Computed values

Pb₆S₃SeTe₂ (C2/m, #12), +0.5% equibiaxial strain in (100)
functional: DFT (PBE)
atomic volume: 30 Å^3/atom

SbAlPAs (R3m, #160)
functional: PET-OMat-S (machine-learned potential)
atomic volume: 27 Å^3/atom

Hf₂Mo₂CN (Cmmm, #65), +3% equibiaxial strain in (010)
functional: MACE-MPA-0 (machine-learned potential)
atomic volume: 15 Å^3/atom

TaNbO5 (P2/m), -1.5% biaxial strain in the (001) plane
functional: PET-MAD-S 1.6 (machine-learned potential)
atomic volume: 14 Å^3/atom